Formula  Space group  Functional  Result  measured
Pd3Pt2Sn2  C2/m  DFT-r2SCAN  first-neighbor distance r(Pd–Sn) 2.67 Å; first-neighbor distance r(Pt–Sn) 2.69 Å  -
LaHfTaIr2  I-4m2, #119  DFT-r2SCAN  colour parameter L* 76; color coordinate a* -1; color parameter b* 7; C*_ab 7  -
Rb4PtO4  C2/m, #12  DFT-r2SCAN  energy separation to the next valence band of the same spin 0.21 eV  -
SrPd2AlSn  P4/nmm, #129  DFT-r2SCAN  interband ε_2 at 0.5 eV 93; interband ε_2 at 0.75 eV 46; interband ε_2 at 1 eV 24; interband ε_2 at 1.25 eV 17; interband ε_2 at 1.5 eV 12; interband ε_2 at 2 eV 7.0  -
AuP2  Cmmm, #65  DFT-r2SCAN  N(E_F) with SOC 0.40 per eV per atom  -
α-manganese molybdate  -  r2SCAN+U shifted to the HSE06 gap  real part of the refractive index for E ∥ b at 589 nm 2.11; n (λ = 589 nm, E at 45° to a) 2.12; index of refraction at 589 nm for light polarized 29° from the c-axis 2.16  refractive index 2.11 (mean index, strongly birefringent)
C4H6NiO6  P21/c, #14  r2SCAN+U+rVV10 shifted to the HSE06 gap  static index of refraction (electronic only) 1.64; high-frequency dielectric constant 2.68; 589 nm refractive index 1.65; birefringence in the long-wavelength limit 0.047; Δn(589 nm) 0.051; Abbe value 56  -
TaVGaC  P-3m1, #164  DFT-r2SCAN  absorption cross section per unit volume of a small sphere in water from 400 to 700 nm 12 μm²/μm³; absorption cross section per unit volume of a small sphere in water from 700 to 1350 nm 5.3 μm²/μm³  -